Calculated properties

We ran LAK on lanthanum yttriate (P3m1) and found that its computed band gap is 4.57 eV. When AlBiSb2 (P-4m2) is calculated with PBEsol, the computed band gap is 0.00 eV.